Relaxed structures from a DFT study of interstitial Cu at the Al core of the 30° Shockley partial in AlAs (F-43m)

They can include metastable forms and reference structures, such as a clean host or a free molecule. Learned potentials proposed many of the starting structures, and made any amorphous part.

The defect in the dipole's cell (Al288As288Cu, charge +1), relaxed in r2SCAN:
577
Lattice="21.4726 -19.6914 0.9582 20.3661 19.6914 -0.876 0 0 16.0645" pbc="T T T"
As 12.51 9.434 -0.386
Al 14.851 10.234 -0.256
Al 28.769 10.232 -0.312
As 17.215 6.144 -0.207
As 24.182 6.133 -0.176
Al 26.492 6.949 -0.231
Al 19.539 6.954 -0.174
As 19.514 9.411 -0.187
As 26.464 9.403 -0.234
Al 21.834 10.225 -0.181
As 14.878 12.698 -0.23
Al 17.216 13.51 -0.151
Al 24.151 13.499 -0.175
Al 24.245 3.678 -0.118
As 21.837 12.683 -0.144
As 17.29 15.969 -0.052
As 24.175 15.958 -0.097
Al 15.234 0.419 0.036
Al 22.055 0.401 0.025
Al 19.622 16.807 -0.035
As 12.992 -0.46 0.125
Al 26.896 -2.87 0.226
Al 13.014 -2.924 0.28
As 29.341 -6.948 0.381
As 31.707 -3.6 0.397
Al 10.744 -6.311 0.466
Al 31.67 -6.084 0.477
As 10.779 -3.9 0.471
As 8.402 -7.018 0.594
Al 6.107 -2.902 0.713
Al 34.066 -2.813 0.84
As 6.156 -0.428 0.852
Al 3.918 0.445 0.96
As 41.301 -0.422 1.072
Al 39.007 0.414 1.145
As 34.226 -0.37 1.225
As 4.241 2.889 1.209
Al 6.599 3.689 1.274
As 6.656 6.15 1.373
Al 34.552 3.757 1.484
As 34.588 6.202 1.516
As 32.244 3.021 1.636
Al 9 6.938 1.552
Al 11.347 10.267 1.606
As 11.439 2.822 1.663
As 13.704 6.146 1.703
Al 29.957 7 1.656
As 29.94 9.445 1.675
As 9.6 -0.616 1.757
Al 13.761 3.685 1.78
Al 27.712 3.691 1.832
As 20.704 6.135 1.841
As 27.66 6.147 1.769
Al 16.037 6.958 1.787
Al 23.02 6.95 1.832
As 16.022 9.418 1.764
As 22.992 9.406 1.823
Al 18.351 10.229 1.82
Al 25.307 10.22 1.782
As 25.301 12.675 1.816
As 30.086 -0.428 1.915
As 18.451 2.863 1.889
As 25.412 2.861 1.892
Al 20.768 3.68 1.901
As 18.368 12.689 1.858
Al 20.692 13.509 1.875
Al 23.067 16.804 1.94
As 23.237 -0.423 2.037
Al 25.534 0.406 2.01
As 20.749 15.969 1.965
As 16.297 -0.414 2.099
Al 11.787 0.406 2.053
Al 18.598 0.411 2.05
As 18.769 -16.814 2.214
Al 21.084 -15.983 2.173
As 21.147 -13.524 2.249
Al 21.135 -6.149 2.249
As 21.072 -3.692 2.178
Al 16.432 -2.871 2.209
Al 23.387 -2.876 2.181
Al 16.532 -12.687 2.311
Al 23.47 -12.706 2.256
As 16.531 -10.234 2.334
As 23.491 -10.245 2.283
Al 18.845 -9.42 2.287
Al 25.818 -9.431 2.325
As 18.819 -6.964 2.268
As 25.809 -6.97 2.295
As 14.136 -3.708 2.308
As 28.093 -3.689 2.27
Al 30.415 -2.833 2.317
Al 32.223 0.67 2.294
Al 14.179 -6.167 2.351
Al 28.135 -6.149 2.365
Al 9.566 -3.018 2.398
As 30.496 -10.274 2.466
Al 11.894 -9.454 2.466
As 11.879 -7.007 2.498
As 32.843 -6.945 2.51
Al 7.243 -6.21 2.615
Al 35.188 -6.159 2.728
As 7.257 -3.759 2.671
Al 7.506 0.415 2.738
As 35.25 -3.697 2.824
Al 37.606 -2.884 2.917
As 2.854 -0.423 2.979
Al 0.566 0.421 3.04
As 37.828 -0.429 3.12
Al 35.529 0.375 3.219
As 7.821 2.826 3.266
As 35.671 2.856 3.448
Al 33.434 6.997 3.544
Al 10.189 3.594 3.605
As 10.182 6.079 3.589
As 12.514 9.419 3.637
Al 31.143 3.824 3.678
As 31.105 6.254 3.664
Al 12.511 6.942 3.691
Al 28.783 10.236 3.702
As 14.939 2.861 3.829
As 28.885 2.862 3.822
As 17.209 6.136 3.81
As 24.189 6.139 3.837
Al 19.535 6.95 3.843
Al 26.498 6.964 3.78
As 19.515 9.409 3.829
As 26.471 9.418 3.78
Al 14.849 10.234 3.762
Al 21.837 10.227 3.835
As 14.872 12.7 3.79
Al 24.166 13.508 3.841
Al 28.98 0.387 3.948
As 21.94 2.86 3.917
Al 17.271 3.678 3.88
Al 24.245 3.683 3.891
As 21.849 12.688 3.871
Al 17.207 13.511 3.868
As 24.224 15.973 3.917
As 26.679 -0.421 4.039
Al 22.074 0.406 4.03
As 17.266 15.971 3.967
Al 19.598 16.804 3.983
As 19.781 -0.42 4.051
Al 15.078 0.412 4.075
As 22.229 -16.809 4.175
Al 17.608 -15.992 4.234
Al 24.559 -15.981 4.183
As 17.601 -3.697 4.212
As 24.566 -3.697 4.21
Al 19.904 -2.874 4.177
Al 26.884 -2.868 4.24
As 12.743 -0.428 4.19
As 17.671 -13.528 4.303
As 24.63 -13.521 4.267
Al 19.986 -12.705 4.264
Al 26.962 -12.707 4.33
As 20 -10.244 4.292
As 26.996 -10.241 4.345
Al 22.321 -9.427 4.287
As 15.351 -6.976 4.343
As 22.302 -6.968 4.266
Al 17.658 -6.153 4.278
Al 24.625 -6.156 4.288
Al 12.956 -2.883 4.302
As 13.069 -10.254 4.443
Al 15.375 -9.428 4.354
Al 29.33 -9.425 4.449
As 29.344 -6.946 4.394
As 31.709 -3.587 4.381
Al 10.69 -6.152 4.49
Al 31.674 -6.079 4.482
As 10.645 -3.661 4.503
As 8.397 -7.002 4.611
Al 6.18 -2.9 4.724
Al 34.09 -2.851 4.833
As 6.445 -0.434 4.819
Al 4.105 0.414 4.947
Al 32.291 0.669 4.881
As 41.223 -0.423 5.097
Al 38.93 0.415 5.168
As 4.272 2.871 5.215
As 34.424 -0.444 5.259
Al 6.618 3.678 5.272
As 6.665 6.143 5.377
Al 34.572 3.756 5.478
As 34.595 6.201 5.532
Al 9.005 6.936 5.561
Al 11.347 10.267 5.619
As 11.395 2.792 5.705
As 32.284 2.993 5.658
As 13.693 6.126 5.728
Al 29.955 7.002 5.696
As 29.939 9.446 5.702
Al 13.737 3.659 5.809
Al 27.701 3.703 5.802
As 27.655 6.156 5.781
Al 16.029 6.948 5.804
Al 23.022 6.948 5.845
As 16.019 9.41 5.779
As 22.991 9.404 5.839
Al 18.349 10.225 5.835
Al 25.306 10.214 5.8
As 25.295 12.668 5.838
As 30.275 -0.367 5.938
As 18.457 2.863 5.903
As 25.405 2.863 5.902
Al 20.773 3.679 5.915
As 20.706 6.134 5.856
As 18.37 12.686 5.869
Al 20.694 13.509 5.886
Al 23.071 16.809 5.939
Al 18.614 0.41 6.036
Al 25.499 0.407 6.015
As 20.753 15.97 5.968
As 16.319 -0.421 6.053
As 23.211 -0.426 6.058
As 18.75 -16.815 6.229
Al 21.07 -15.983 6.19
As 21.064 -3.695 6.199
Al 16.434 -2.877 6.209
Al 23.375 -2.878 6.194
As 21.141 -13.523 6.265
Al 16.535 -12.686 6.325
Al 23.463 -12.699 6.273
As 23.491 -10.239 6.298
Al 18.844 -9.421 6.305
Al 25.819 -9.425 6.342
As 18.816 -6.964 6.29
As 25.815 -6.961 6.309
Al 21.131 -6.152 6.268
As 14.138 -3.716 6.286
As 28.115 -3.669 6.275
Al 30.44 -2.799 6.305
Al 11.655 0.392 6.273
As 16.532 -10.233 6.355
As 11.882 -7.013 6.445
Al 14.183 -6.173 6.352
Al 28.144 -6.137 6.374
As 30.498 -10.276 6.478
Al 11.894 -9.459 6.451
As 32.84 -6.945 6.521
Al 7.237 -6.222 6.642
Al 9.538 -3.014 6.635
As 7.234 -3.775 6.725
Al 35.184 -6.16 6.753
As 35.233 -3.698 6.859
Al 37.588 -2.879 6.942
As 2.88 -0.415 6.921
Al 0.583 0.421 7.003
Al 7.372 0.441 6.962
As 37.781 -0.42 7.176
As 9.542 -0.607 7.258
Al 35.487 0.44 7.287
As 7.783 2.862 7.304
As 35.668 2.893 7.474
Al 10.166 3.613 7.636
As 10.174 6.094 7.608
Al 33.427 6.999 7.557
Al 31.135 3.725 7.685
As 31.119 6.181 7.681
Al 12.507 6.95 7.709
As 12.512 9.429 7.655
Al 28.769 10.231 7.719
Al 28.947 0.48 7.795
As 14.963 2.862 7.843
As 28.843 2.911 7.822
As 17.215 6.144 7.825
Al 26.492 6.948 7.801
As 19.514 9.411 7.846
As 26.464 9.402 7.799
Al 14.852 10.232 7.778
As 14.88 12.697 7.805
As 21.938 2.856 7.936
Al 17.282 3.69 7.892
Al 24.246 3.678 7.908
As 24.182 6.133 7.856
Al 19.539 6.954 7.858
Al 21.834 10.225 7.851
As 21.837 12.683 7.888
Al 17.216 13.51 7.88
Al 24.151 13.499 7.857
As 24.175 15.957 7.935
As 26.689 -0.417 8.016
As 17.284 15.97 7.971
Al 19.618 16.807 7.993
As 19.751 -0.417 8.077
Al 15.234 0.419 8.069
Al 22.057 0.401 8.057
As 22.236 -16.81 8.179
Al 24.567 -15.983 8.185
As 17.584 -3.691 8.232
As 24.563 -3.694 8.219
Al 19.893 -2.872 8.196
Al 26.878 -2.868 8.23
As 12.992 -0.46 8.158
Al 17.615 -15.985 8.257
As 17.672 -13.525 8.321
As 24.632 -13.523 8.274
Al 19.988 -12.703 8.283
Al 26.967 -12.718 8.339
As 20.003 -10.244 8.308
Al 22.322 -9.427 8.304
As 22.304 -6.968 8.281
Al 24.625 -6.154 8.3
Al 17.647 -6.15 8.296
Al 13.014 -2.924 8.313
As 26.996 -10.249 8.358
Al 15.363 -9.427 8.371
As 15.335 -6.97 8.363
As 29.338 -6.952 8.407
As 31.704 -3.603 8.379
As 13.048 -10.238 8.461
Al 29.329 -9.432 8.461
Al 10.744 -6.311 8.499
Al 31.667 -6.091 8.49
As 10.779 -3.899 8.504
As 8.402 -7.019 8.627
Al 6.107 -2.901 8.745
Al 34.065 -2.831 8.864
As 6.155 -0.428 8.884
Al 3.918 0.446 8.992
As 41.293 -0.422 9.099
Al 38.997 0.414 9.16
As 4.241 2.89 9.241
As 34.252 -0.389 9.251
Al 6.6 3.69 9.306
As 6.657 6.152 9.405
Al 34.552 3.735 9.514
As 34.58 6.184 9.546
Al 9.001 6.94 9.585
Al 11.346 10.274 9.64
As 11.44 2.822 9.696
As 32.243 2.956 9.71
As 13.705 6.145 9.739
Al 29.953 7.003 9.688
As 29.939 9.447 9.709
As 9.6 -0.615 9.79
Al 13.761 3.685 9.815
As 27.66 6.144 9.803
Al 16.038 6.957 9.821
As 16.023 9.418 9.798
Al 25.306 10.219 9.815
As 25.3 12.674 9.848
As 29.982 -0.413 9.851
As 18.452 2.863 9.921
As 25.408 2.859 9.923
Al 20.769 3.679 9.933
Al 27.704 3.687 9.858
As 20.704 6.135 9.874
Al 23.02 6.95 9.864
As 22.992 9.406 9.855
Al 18.352 10.23 9.853
As 18.369 12.691 9.89
Al 20.692 13.51 9.907
Al 25.545 0.407 10.031
As 20.747 15.97 9.994
Al 23.066 16.805 9.97
As 16.299 -0.414 10.132
As 23.246 -0.423 10.068
Al 11.787 0.407 10.086
Al 18.601 0.41 10.084
As 18.77 -16.815 10.24
Al 21.085 -15.984 10.202
As 21.073 -3.693 10.211
Al 16.434 -2.872 10.242
Al 23.387 -2.877 10.213
Al 30.333 -2.865 10.228
As 21.146 -13.525 10.28
Al 16.526 -12.697 10.341
Al 23.469 -12.708 10.288
As 23.488 -10.248 10.314
Al 18.842 -9.424 10.319
As 18.818 -6.967 10.301
As 25.798 -6.976 10.325
Al 21.134 -6.151 10.282
As 14.137 -3.708 10.341
As 28.042 -3.708 10.289
Al 32.215 0.566 10.257
As 16.528 -10.241 10.366
Al 25.814 -9.437 10.355
Al 14.179 -6.168 10.384
Al 28.123 -6.166 10.385
Al 9.566 -3.017 10.43
As 30.497 -10.269 10.498
Al 11.894 -9.455 10.498
As 11.879 -7.007 10.53
As 32.844 -6.926 10.534
Al 7.242 -6.209 10.646
As 7.257 -3.757 10.703
Al 35.196 -6.155 10.763
Al 7.505 0.416 10.77
As 35.252 -3.694 10.857
Al 37.612 -2.885 10.946
As 2.851 -0.422 11.009
As 37.845 -0.431 11.15
Al 0.563 0.423 11.067
Al 35.56 0.389 11.242
As 7.821 2.828 11.299
As 35.688 2.863 11.477
Al 10.189 3.596 11.638
As 10.182 6.082 11.621
Al 33.436 6.993 11.574
Al 31.126 3.83 11.701
As 31.104 6.255 11.694
Al 12.51 6.947 11.724
As 12.513 9.427 11.669
Al 28.779 10.241 11.732
Cu 31.179 -1.099 11.843
As 17.21 6.136 11.843
Al 26.496 6.96 11.814
As 26.47 9.415 11.813
Al 14.851 10.237 11.795
As 14.874 12.703 11.825
As 14.94 2.86 11.862
As 21.94 2.858 11.949
As 28.877 2.869 11.859
Al 17.272 3.678 11.912
Al 24.243 3.682 11.925
As 24.187 6.137 11.869
Al 19.536 6.951 11.876
As 19.516 9.41 11.862
Al 21.837 10.228 11.867
As 21.849 12.689 11.903
Al 17.211 13.513 11.901
Al 24.166 13.509 11.873
As 24.222 15.974 11.948
Al 28.95 0.407 11.994
As 17.268 15.973 11.999
Al 19.601 16.806 12.014
As 19.786 -0.42 12.084
As 26.674 -0.427 12.079
Al 15.079 0.411 12.108
Al 22.081 0.404 12.063
As 22.23 -16.807 12.206
Al 24.56 -15.979 12.214
As 17.603 -3.698 12.245
As 24.567 -3.698 12.245
Al 19.907 -2.875 12.211
As 12.744 -0.428 12.223
Al 17.624 -15.986 12.264
As 17.673 -13.525 12.335
As 24.632 -13.518 12.299
Al 19.989 -12.703 12.296
As 20.001 -10.242 12.324
Al 22.321 -9.427 12.319
As 22.302 -6.967 12.299
Al 17.659 -6.154 12.311
Al 24.625 -6.157 12.322
Al 12.956 -2.883 12.334
Al 26.885 -2.872 12.285
Al 26.965 -12.703 12.362
As 26.999 -10.234 12.377
Al 15.375 -9.431 12.386
As 15.352 -6.978 12.375
As 29.339 -6.928 12.424
As 31.73 -3.503 12.438
As 13.069 -10.258 12.475
Al 29.334 -9.417 12.481
Al 10.689 -6.151 12.522
Al 31.665 -6.069 12.492
As 10.645 -3.66 12.535
As 8.395 -6.998 12.642
Al 6.178 -2.899 12.756
Al 34.139 -2.828 12.883
As 6.443 -0.432 12.85
Al 4.103 0.415 12.978
As 41.229 -0.422 13.129
Al 32.369 0.651 13.054
Al 38.939 0.42 13.204
As 4.272 2.873 13.248
As 34.512 -0.421 13.316
Al 6.618 3.68 13.304
As 6.667 6.146 13.409
Al 34.591 3.753 13.508
As 34.595 6.198 13.565
Al 9.006 6.942 13.593
Al 11.344 10.286 13.645
As 11.395 2.792 13.737
As 32.285 3.001 13.662
Al 29.947 7.012 13.721
As 29.936 9.454 13.729
Al 13.737 3.659 13.84
As 13.693 6.127 13.758
As 27.654 6.149 13.815
Al 16.029 6.948 13.836
As 16.019 9.411 13.811
Al 25.305 10.214 13.832
As 18.458 2.863 13.935
As 25.4 2.861 13.938
Al 20.773 3.679 13.948
Al 27.695 3.693 13.854
As 20.706 6.134 13.889
Al 23.022 6.948 13.878
As 22.991 9.404 13.871
Al 18.35 10.226 13.867
As 18.371 12.686 13.903
As 25.295 12.668 13.869
Al 20.694 13.51 13.919
As 20.753 15.971 14.001
Al 23.072 16.81 13.971
As 16.32 -0.421 14.084
As 23.217 -0.427 14.095
As 30.278 -0.348 14.071
Al 18.615 0.409 14.067
Al 25.506 0.407 14.066
Al 21.075 -15.981 14.223
As 21.069 -3.694 14.234
Al 16.434 -2.877 14.241
Al 23.382 -2.879 14.234
As 18.756 -16.811 14.262
As 21.144 -13.521 14.297
Al 23.466 -12.697 14.305
As 23.494 -10.236 14.33
Al 18.845 -9.421 14.338
As 18.817 -6.964 14.323
As 25.819 -6.958 14.344
Al 21.133 -6.151 14.302
As 14.138 -3.716 14.318
As 28.123 -3.663 14.317
Al 11.655 0.392 14.304
Al 16.538 -12.687 14.359
As 16.532 -10.234 14.388
Al 25.822 -9.422 14.376
Al 14.183 -6.173 14.383
Al 28.147 -6.131 14.418
Al 30.449 -2.8 14.416
As 30.498 -10.267 14.511
Al 11.894 -9.459 14.482
As 11.882 -7.013 14.476
As 32.832 -6.91 14.546
Al 7.237 -6.22 14.675
Al 9.537 -3.013 14.667
Al 35.188 -6.148 14.784
As 7.233 -3.774 14.757
As 35.251 -3.687 14.908
Al 37.605 -2.875 14.983
As 2.881 -0.414 14.953
Al 0.585 0.423 15.038
Al 7.371 0.442 14.993
As 37.81 -0.419 15.222
As 9.541 -0.606 15.289
As 7.782 2.862 15.336
Al 35.528 0.451 15.371
As 35.676 2.906 15.514
As 10.174 6.095 15.639
Al 33.428 7.001 15.59
Al 10.166 3.614 15.667
Al 31.121 3.744 15.702
As 31.115 6.195 15.696
Al 12.506 6.954 15.737
As 14.962 2.862 15.874
As 28.844 2.891 15.863
Al 17.281 3.69 15.923
Al 28.955 0.452 16.004
As 21.937 2.856 15.969
As 19.749 -0.416 16.108
As 26.686 -0.422 16.068
As 22.236 -16.809 16.214
Al 24.567 -15.982 16.218
Al 19.893 -2.872 16.228
Al 17.623 -15.979 16.292
As 24.633 -13.522 16.306
Al 19.992 -12.7 16.315
As 20.006 -10.241 16.341
Al 22.325 -9.425 16.337
As 22.308 -6.966 16.314
Al 24.63 -6.152 16.337
Al 17.647 -6.149 16.329
As 17.584 -3.691 16.264
As 24.575 -3.694 16.257
As 17.677 -13.519 16.355
Al 26.968 -12.716 16.372
As 26.997 -10.247 16.392
Al 15.364 -9.426 16.403
As 15.336 -6.969 16.395
As 13.048 -10.236 16.491
Al 29.329 -9.427 16.498
